First-principles data

Compound & Space group & Functional & Remark & Result \\
\hline
FrNa2TaO4 & I-42m, #121 & DFT (PBEsol) & - & elastic stiffness coefficient c33 53.16 GPa; elastic stiffness coefficient c44 13.89 GPa; Poisson's ratio from the Hill-averaged bulk and shear moduli 0.309; speed of sound (longitudinal, polycrystalline) 3.315 km s⁻¹; aggregate shear-wave velocity VS 1.744 km s⁻¹; Debye temperature (elastic) 220.4 K \\
Cs2HgSiSe4 & I-4, #82 & DFT (PBEsol) & - & elastic stiffness coefficient c33 23.61 GPa; elastic stiffness coefficient c44 8.07 GPa; Poisson's ratio from the Hill-averaged bulk and shear moduli 0.349; speed of sound (longitudinal, polycrystalline) 2.559 km s⁻¹; aggregate shear-wave velocity VS 1.232 km s⁻¹; Debye temperature (elastic) 129.0 K \\
Mo2Ru3Al & P4/mmm, #123 & DFT (PBEsol) & - & elastic stiffness coefficient c33 332.3 GPa; elastic stiffness coefficient c44 155.5 GPa; polarization-averaged intraband plasma energy 6.611 eV; bare in-plane plasma frequency ωp,ab 7.331 eV; Drude plasma energy ħω_p along the c axis 4.859 eV; direction-averaged resistivity scaling figure of merit (ρ0λ) 6.324 10⁻¹⁶ Ω m² \\
Ti3Zn2Al & P4/mmm, #123 & DFT (PBEsol) & - & elastic stiffness coefficient c33 166.7 GPa; elastic stiffness coefficient c44 111.6 GPa; polarization-averaged intraband plasma energy 4.063 eV; bare in-plane plasma frequency ωp,ab 4.509 eV; Drude plasma energy ħω_p along the c axis 2.977 eV; direction-averaged resistivity scaling figure of merit (ρ0λ) 10.02 10⁻¹⁶ Ω m² \\
Sc3Ni2Ga & P4/mmm, #123 & DFT (PBEsol) & - & elastic stiffness coefficient c33 148.6 GPa; elastic stiffness coefficient c44 60.01 GPa; polarization-averaged intraband plasma energy 4.816 eV; bare in-plane plasma frequency ωp,ab 5.136 eV; Drude plasma energy ħω_p along the c axis 4.104 eV; direction-averaged resistivity scaling figure of merit (ρ0λ) 10.23 10⁻¹⁶ Ω m² \\
Pd4Au4Ge & I4/mmm, #139 & DFT (PBEsol) & - & elastic stiffness coefficient c33 195.8 GPa; elastic stiffness coefficient c44 48.23 GPa; Poisson's ratio from the Hill-averaged bulk and shear moduli 0.398; speed of sound (longitudinal, polycrystalline) 3.874 km s⁻¹; aggregate shear-wave velocity VS 1.597 km s⁻¹; Debye temperature (elastic) 214.6 K \\
Ca3La2 & R-3m & DFT (PBEsol) & - & elastic stiffness coefficient c33 46.58 GPa; elastic stiffness coefficient c44 8.38 GPa; Poisson's ratio from the Hill-averaged bulk and shear moduli 0.297; speed of sound (longitudinal, polycrystalline) 3.180 km s⁻¹; aggregate shear-wave velocity VS 1.709 km s⁻¹; Debye temperature (elastic) 169.1 K \\
Fr2AgCl5 & P4/mmm, #123 & hybrid DFT (HSE06) & doubtful: it relaxed to a cell whose proportions differ from the given one's by over 8% & elastic stiffness coefficient c33 24.11 GPa; elastic stiffness coefficient c44 2.64 GPa; Poisson's ratio from the Hill-averaged bulk and shear moduli 0.309; speed of sound (longitudinal, polycrystalline) 1.944 km s⁻¹; aggregate shear-wave velocity VS 1.023 km s⁻¹; Debye temperature (elastic) 101.8 K \\
D019 YMg3 & - & DFT (r2SCAN) & - & elastic stiffness coefficient c33 90.98 GPa; elastic stiffness coefficient c44 22.38 GPa; Poisson's ratio from the Hill-averaged bulk and shear moduli 0.288; speed of sound (longitudinal, polycrystalline) 5.154 km s⁻¹; aggregate shear-wave velocity VS 2.810 km s⁻¹; Debye temperature (elastic) 319.3 K \\
CdAs2 & I4_122, #98 & DFT (PBEsol) & - & elastic stiffness coefficient c33 91.17 GPa; elastic stiffness coefficient c44 32.09 GPa; Poisson's ratio from the Hill-averaged bulk and shear moduli 0.304 \\
ordered Sn0.5Ge0.5Pb3 & P3m1, #156 & hybrid DFT (HSE06) & - & elastic stiffness coefficient c33 55.84 GPa; elastic stiffness coefficient c44 12.71 GPa; Poisson's ratio from the Hill-averaged bulk and shear moduli 0.318; speed of sound (longitudinal, polycrystalline) 2.571 km s⁻¹; aggregate shear-wave velocity VS 1.328 km s⁻¹; Debye temperature (elastic) 131.3 K \\
Al2AgCu5 & P4/mmm & DFT (PBEsol) & - & elastic stiffness coefficient c33 159.2 GPa; elastic stiffness coefficient c44 85.58 GPa; Poisson's ratio from the Hill-averaged bulk and shear moduli 0.364; speed of sound (longitudinal, polycrystalline) 5.095 km s⁻¹; aggregate shear-wave velocity VS 2.356 km s⁻¹; Debye temperature (elastic) 338.5 K \\
Y4LaAl5 & P4/mmm & DFT (PBEsol) & - & elastic stiffness coefficient c33 85.52 GPa; elastic stiffness coefficient c44 66.21 GPa; Poisson's ratio from the Hill-averaged bulk and shear moduli 0.255; speed of sound (longitudinal, polycrystalline) 5.081 km s⁻¹; aggregate shear-wave velocity VS 2.915 km s⁻¹; Debye temperature (elastic) 337.2 K \\
ZnIn2GeO6 & R-3 & DFT (PBEsol) & - & elastic stiffness coefficient c33 207.7 GPa; elastic stiffness coefficient c44 54.65 GPa; Poisson's ratio from the Hill-averaged bulk and shear moduli 0.305; speed of sound (longitudinal, polycrystalline) 5.807 km s⁻¹; aggregate shear-wave velocity VS 3.075 km s⁻¹; Debye temperature (elastic) 458.6 K \\
Y2ZrRh3 & P-3m1, #164 & DFT (PBEsol) & - & elastic stiffness coefficient c33 171.4 GPa; elastic stiffness coefficient c44 34.01 GPa; polarization-averaged intraband plasma energy 4.673 eV; bare in-plane plasma frequency ωp,ab 4.734 eV; Drude plasma energy ħω_p along the c axis 4.550 eV; direction-averaged resistivity scaling figure of merit (ρ0λ) 12.36 10⁻¹⁶ Ω m² \\
MgY2GeO6 & R-3, #148 & DFT (PBEsol) & - & elastic stiffness coefficient c33 240.6 GPa; elastic stiffness coefficient c44 51.74 GPa; Poisson's ratio from the Hill-averaged bulk and shear moduli 0.301; speed of sound (longitudinal, polycrystalline) 6.272 km s⁻¹; aggregate shear-wave velocity VS 3.347 km s⁻¹; Debye temperature (elastic) 501.6 K \\